Simulation summary

r2SCAN+rVV10 run on HfCp(NMe2)3 on the bare (110) face of Ta, non-dissociative adsorption, θ = 0.81 nm⁻² (remark: this method missed its lab check; partly dissociated, with a bond stretched by over 18%) finished: adsorption energy (negative if bound) = -3.87 eV
optB88-vdW//rev-vdW-DF2 run on SiH3OCH(CH3)2 on a C54 TiSi2(131) surface terminated by both Si and Ti atoms (indexed with a < b < c) (remark: the same calculation in rev-vdW-DF2 missed its lab check; some starts fell apart, so it may be short-lived) finished: adsorption energy E_ads (negative = bound) = -1.89 eV, formation energy referenced to gas-phase CH4, H2O, SiH4 and H2 = -0.52 eV
RPBE//rev-vdW-DF2 run on Ni(EtCp)2 adsorbed on Ni/Si-terminated NiSi(111) precovered with 2.6 H per nm², cell cross-section 1.54 nm^2 (remark: the same calculation in rev-vdW-DF2 missed its lab check on clean surfaces) finished: adsorption energy E_ads (negative = bound) = -0.18 eV, change in E_ads with respect to the pristine surface (positive = less strongly bound) = 0.41 eV
RPBE//rev-vdW-DF2 run on atomic I adsorbed on Ru/Si-terminated CsCl-type RuSi(110) precovered with 16.5 Ru per nm², cell cross-section 0.97 nm^2 (remark: the same calculation in rev-vdW-DF2 missed its lab check on clean surfaces; the program warned about an electronic state) finished: adsorption energy E_ads (negative = bound) = -2.99 eV, change in E_ads with respect to the pristine surface (positive = less strongly bound) = -0.88 eV
HSE06-D3//r2SCAN+rVV10 run on SiH2(NEt2)2 adsorbed on amorphous Al2O3 with 7.2 F per nm², non-dissociative adsorption, θ = 0.45 nm⁻² (remark: not checked against measurements; one small patch, and a learned potential made the glass; the surface is metastable, as it has a lower form) finished: adsorption energy (negative if bound) = -1.92 eV
RPBE//rev-vdW-DF2 run on HCl adsorbed on Si-terminated CoSi2(111) precovered with 9.0 Cl per nm², 1.12 nm² cell (remark: the same calculation in rev-vdW-DF2 missed its lab check on clean surfaces; the surface itself rearranges; may include a further rebuilding of the surface) finished: adsorption energy E_ads (negative = bound) = 0.05 eV, change in E_ads with respect to the pristine surface (positive = less strongly bound) = 0.05 eV
rev-vdW-DF2 run on H2 adsorbed on Ru(10-15) precovered with 1.8 dmbd per nm², 1.69 nm² cell, dmbd: 2,3-dimethylbutadiene (remark: this method missed its lab check on clean surfaces; an adsorbed state may be short-lived; it may split as it lands) finished: adsorption energy E_ads (negative = bound) = -0.55 eV
optB88-vdW//rev-vdW-DF2 run on Al(CH3)3 on Rh(211) with 5.6 preadsorbed Cl atoms per nm², cell cross-section 1.07 nm^2 (remark: the same calculation in rev-vdW-DF2 missed its lab check on clean surfaces; a bond is so stretched that an adsorbate may be little more than its pieces; an adsorbed state may be short-lived; it may split as it lands) finished: adsorption energy E_ads (negative = bound) = -1.64 eV, change in E_ads with respect to the pristine surface (positive = less strongly bound) = 0.60 eV
RPBE//rev-vdW-DF2 run on C2H5-precovered Ir(111) (3.9 C2H5 per nm²) with adsorbed IrCl(CO)3, cell cross-section 1.03 nm^2 (remark: the same calculation in rev-vdW-DF2 missed its lab check on clean surfaces; the layer rearranges into a higher form than its reference, and a lower one may exist; an adsorbed state may be short-lived; it may split as it lands) finished: adsorption energy E_ads (negative = bound) = 0.18 eV, change in E_ads with respect to the pristine surface (positive = less strongly bound) = 1.74 eV
vdW-DF2 run on ethyl alcohol adsorbed on an uncovered gold (111) surface, non-dissociative adsorption, θ = 0.86 nm⁻² (remark: the same calculation in r2SCAN+rVV10 missed its lab check; the real surface's reconstruction is left out) finished: adsorption energy (negative if bound) = -0.39 eV
r2SCAN+rVV10 run on Pt(MeCp)Me3 on bare Mo(110), non-dissociative adsorption, θ = 0.89 nm⁻² (remark: this method missed its lab check; partly dissociated, with a bond stretched by over 18%) finished: adsorption energy (negative if bound) = -5.05 eV
RPBE//rev-vdW-DF2 run on SiH4 adsorbed on Ni-precovered (15.6 nm⁻²) Si-terminated NiSi2(111), cell cross-section 1.15 nm^2 (remark: the same calculation in rev-vdW-DF2 missed its lab check on clean surfaces) finished: adsorption energy E_ads (negative = bound) = -0.92 eV